First-principles data

formula, case, method, remark, result
OH-covered (0001) face of α-Al2O3 bearing 15.3 bridging OH groups per square nanometre, "ordered monolayer of the aminosilane C10H16F9NSi (O-H* + R-SiMe2(NMe2) → O-SiMe2R* + HNMe2, R = 1H,1H,2H,2H-perfluorohexyl), packing density 2.04 molecules/nm², 2 per supercell", BEEF-vdW on rev-vdW-DF2 geometries, this kind of calculation missed its lab check; such changes were mostly too negative, coating-induced vacuum level shift without band bending 1.02 eV
hydrogen-terminated germanium (111) surface with a single hydrogen atom on every outermost germanium atom, "ordered monolayer of the alkene C20H40 (Ge-H* + R-CH=CH2 → Ge-CH2CH2R*, R = octadecyl), packing density 4.81 molecules/nm², 2 per supercell", rev-vdW-DF2, this kind of calculation missed its lab check; such changes were mostly too negative, coating-induced vacuum level shift without band bending -0.90 eV
clean Al(111), "ordered monolayer of the thiol C2H6S (R-SH → RS* + ½ H2, R = ethyl), packing density 3.63 molecules/nm², 1 per supercell", rev-vdW-DF2, this kind of calculation missed its lab check; such changes were mostly too negative; a thicker slab binds a little more weakly, work function shift relative to the uncoated surface -0.86 eV
"OH-terminated 4H-SiC(0001), one OH per outermost Si atom", "ordered monolayer of the silanetriol C12H12O3Si (O-H* + R-Si(OH)3 → O-Si(OH)2R* + H2O, R = biphenyl-4-yl), packing density 4.88 molecules/nm², 2 per supercell", optB88-vdW on rev-vdW-DF2 geometries, "this kind of calculation missed its lab check; on the hexagonally stacked one of this polytype's two terraces; such changes were mostly too negative; the silanes aren't cross-linked; the uncoated slab has two close forms, which differ in work function; a packing that reacted further is lower, so the layer may not last", coating-induced vacuum level shift without band bending -0.59 eV
adsorbate-free RuAl(110), "ordered monolayer of the phosphonic acid C8H19O3P (R-PO(OH)2 → RPO3* + H2, R = octyl), packing density 3.99 molecules/nm², 1 per supercell", optB88-vdW on rev-vdW-DF2 geometries, this kind of calculation missed its lab check; r2SCAN+rVV10's magnetism here may be an artefact; such changes were mostly too negative; noisy by about 0.05 eV, work function shift relative to the uncoated surface -1.28 eV
"bare tetragonal SrTiO3(001), SrO-ended", "ordered monolayer of the thiol C4H10S (R-SH → RS* + H*, R = butyl, H* on a surface anion), packing density 4.95 molecules/nm², 3 per supercell", BEEF-vdW on rev-vdW-DF2 geometries, "this kind of calculation missed its lab check; such changes were mostly too negative; protons moved, so the layer isn't quite the equation's product", coating-induced vacuum level shift without band bending 2.05 eV
clean rutile SnO2(110) slab, "ordered monolayer of the thiol C11H25NS (R-SH → RS* + H*, R = 11-aminoundecyl, H* on a surface anion), packing density 4.66 molecules/nm², 2 per supercell", BEEF-vdW on rev-vdW-DF2 geometries, "this kind of calculation missed its lab check; sensitive to the slab's thickness; such changes were mostly too negative; may be far off, as the layer closes the slab's gap", coating-induced vacuum level shift without band bending -2.61 eV
bare Cu(100), "ordered monolayer of the alkyne C12H5F17 (R-C≡CH → RCC* + ½ H2, R = 1H,1H,2H,2H-perfluorodecyl), 3.16 molecules per nm², 1 per cell", r²SCAN+rVV10 on rev-vdW-DF2 geometries, this kind of calculation missed its lab check; such changes were mostly too negative, work function shift relative to the uncoated surface 0.08 eV